- β-silicon nitride, complex of a N vacancy and Ti replacing Si (VN–TiSi), charge -2, spin 1/2, on the N site with 3 Si at a mean 1.74 Å, about Cs symmetry, nucleus: Si with 4 N at 1.67 to 1.76 Å, 3.2 Å from the atom with the most spin, mean of 2 alike: r²SCAN on HSE06 geometries atomic spin population (Voronoi partitioning) 0.001 electrons
- 4H-SiC (space group P63mc), vacancy of Si next to interstitial O, 4H polytype, charge +1, spin 1/2, on the hexagonal site of Si, about Cs symmetry, nucleus: Si with 4 C at 1.87 to 1.90 Å, 4.57 Å from the atom with the most spin, mean of 2 alike: DD-PBE0 on HSE06 geometries (remark: a lower, rearranged state exists) atomic spin population (Voronoi partitioning) 0.007 electrons